First-principles data

r2SCAN meta-GGA run on Pt₄Rh(110) surface (I4/m, No. 87), 13.1 Å thin film finished: E_vac − EF = 5.28 eV
HSE06 hybrid DFT run on YIrBi (P-62m), (10-10) surface, 13.1 Å film finished: E_vac − EF = 3.15 eV